Simulation summary

We ran r²SCAN on an O atom (bonded to 1 In, 1 Ga and 1 Zn; 2.60 Å from the defect) at interstitial H (charge -1; as a hydroxyl; nearest metals Ga at 2.5 Å, Zn at 2.6 Å, Ga at 2.6 Å, In at 2.8 Å and Ga at 3.0 Å) in melt-quenched amorphous InGaZnO4 (quench rate 270 K/ps) (remark: not checked against measurements; a learned potential made the glass; metals trap two of the electrons, and in HSE06 such forms are almost never as stable as charge +1; includes a lasting rearrangement of the glass; without the cell's charged background, about 0.2 eV higher per unit of positive charge; with the core hole its sign may differ) and found that its initial-state oxygen 1s core-electron binding energy minus its mean value in the film without defects is 0.02 eV and its initial-state O 1s core-level shift (CLS) from the same atom's binding energy in the pristine structure is -0.02 eV.